Simulation summary

When a neutral vacancy on the Se sublattice (site 1 of 4) in Ti₅RbSe₈ (C2/m) (28-atom host supercell) is calculated with DFT-r2SCAN, the average outward breathing displacement of the defect's nearest neighbours is 0.258 angstrom and the max. displacement of host atoms is 0.383 angstrom.

We ran rMS-RPBEl on Li replacing Ir in IrNb (P4/mmm) (1/16 substitution) and found that its density of states within about 0.4 eV of the Fermi energy is 0.754 states/eV per atom.

We ran AM05 on Bi replacing As (next to 4 Ga) in Ga₄BAs₅ (I4̄) (1/15 substitution) (remark: doubtful: it includes the strain energy of another functional's geometry) and found that its substitution energy is 1.40 eV.

We ran v2-sregTM on vanadium replacing Ti in Cr₂Ti₃Si₃ (P6₃/mcm) (1/12 substitution) and found that its density of states within about 0.4 eV of the Fermi energy is 0.794 states/eV per atom.

When InTlAs₂P₄Se₁₂ (P1) is calculated with DFT-HSE06, the ΔHf is -0.18 eV atom⁻¹.

We ran DFT-HSE06 on Ga₅AlN₅P (P1) and found that its mean Ga–neighbor distance (3 nearest neighbors) is 1.980 angstrom.

When neutral antisite Hf on the Mg sublattice in HfSc₂Mg (P4/mmm) (48-atom simulation cell, with respect to the elemental phases) is calculated with DFT-r2SCAN, the E_form is 1.38 eV.

When a sheet of Zr₆S₃Se₈Cl (large pair separation) is calculated with DFT-r2SCAN (remark: doubtful), the electron work function is 4.98 eV.

When Zn₃Au₂Cu₁₆Pt₃ (P1) (intermediate pair) is calculated with DFT-HSE06, the density of states within about 0.4 eV of the Fermi energy is 0.258 states/eV per atom.

When Bi replacing Zr in ZrHf₂S₃Se₃ (R3) (1/4 substitution) is calculated with DFT-HSE06 (remark: doubtful: it includes the strain energy of another functional's geometry), the substitution energy is 5.23 eV.

We ran PET-OMat-S (machine-learned potential) on a (100)-oriented surface of PdMg₂ (I4/mcm) (12.6 Å thick film) and found that its surface energy per unit area is 1.10 J/m^2.

We ran DFT-r2SCAN on Cu₃Sr₂S₃O₂ (Imm2) and found that its volume per atom is 17.7 Å^3/atom.

We ran rMGGAC on Co₇Hf₄Ge₆ (Im3̄m) and found that its density of states within about 0.4 eV of the Fermi energy is 0.515 states/eV per atom.

When a sheet of MgBi2F12 (P-1) (1 layer) is calculated with r²SCAN+D3(BJ), the ionization energy is 11.07 eV.

We ran DFT-r2SCAN on a (110)-oriented surface of TiHf₄N₅ (I4/m) (14.9 Å thick film) and found that its electron work function is 2.74 eV.

When a (100)-oriented surface of B₃N₂As (I4̄m2) (7.1 Å thick film) is calculated with DFT-r2SCAN, the mean distance to the closest neighbouring atom is 1.623 angstrom, the distance between the top and bottom atomic planes of the slab is 6.638 angstrom and the shortest interatomic distance d_min is 1.488 angstrom.

When a (101)-oriented surface of In₄CuAu (P4/mmm) (11.1 Å thick film) is calculated with MACE-MPA-0 (machine-learned potential), the surface energy per unit area is 0.52 J/m^2.

When V4Pd3AuNi16 (P-43m) is calculated with DFT-PBEsol, the calculated electronic band gap is 0.00 eV.

We ran DFT-PBEsol on a (110)-oriented surface of NiPt₄Co₂Fe₃ (Pmm2) (4.3 Å thick film) and found that its electron work function is 5.22 eV.

When Mg substituting for Sc (site 1 of 3) in Sc5IrZn4 (P4/mmm) (1 in 20) is calculated with DFT-PBEsol, the substitution energy is 0.41 eV.

When PbAg₂Br₄ (C2/m) is calculated with PET-MAD-S 1.6 (machine-learned potential), the ΔHf is -0.81 eV atom⁻¹.

When V₃TiZr₂N₈ (Cm) is calculated with DFT-PBEsol, the ΔHf is -1.35 eV atom⁻¹.

When Al₂Y₆N (Fm3̄m) is calculated with DFT-PBEsol, the density of states within about 0.4 eV of the Fermi energy is 0.725 states/eV per atom.

We ran DFT-r2SCAN on Ti replacing Zr (16-fold site) in Al₂CuZr (C2/m) (1/9 substitution) and found that its density of states within about 0.4 eV of the Fermi energy is 0.303 states/eV per atom.

We ran DFT-PBEsol on Pt replacing Au in AgAuZr₂ (I4/mmm) (1/8 substitution) and found that its density of states within about 0.4 eV of the Fermi energy is 0.931 states/eV per atom.

We ran HSE12s on a (001)-oriented surface of W₂P₃ (C2/m) (7.6 Å thick film) and found that its density of states within about 0.2 eV of the Fermi energy is 0.470 states/eV per atom.

We ran r²SCAN+rVV10 on V substituting for Mn in MnNiCu2 (I4/mmm) (1 in 9) and found that its substitution energy is 0.65 eV.

We ran MACE-MPA-0 (machine-learned potential) on Zn replacing Mg (next to 3 Mg, 1 Pd and 3 Rh) in PdRh₂Mg₆ (P3̄m1) (1/24 substitution) and found that its substitution energy is -0.11 eV.

When Cu replacing Au (site 1 of 3) in AgAu₅Pd₂ (Pbam) (1/20 substitution) is calculated with vdW-DF2, the density of states within about 0.4 eV of the Fermi energy is 0.380 states/eV per atom.

When HfGe₂ (hafnium digermanide) (P6₂22) is calculated with DFT-HSE06, the density of states within about 0.2 eV of the Fermi energy is 0.301 states/eV per atom.

When Pb replacing Cu in Ga₂Cu₂STe₃ (C2) (1/8 substitution) is calculated with DFT-HSE06, the calculated widest DOS gap near the Fermi level EF is 1.006 eV and the calculated energy gap between occupied and unoccupied states is 0.000 eV.

When a (110)-oriented surface of Ga₃Co₂V (P4/mmm) (7.9 Å thick film) is calculated with DFT (LDA) (remark: doubtful: it includes the strain energy of another functional's geometry), the surface energy per unit area is 1.91 J/m^2.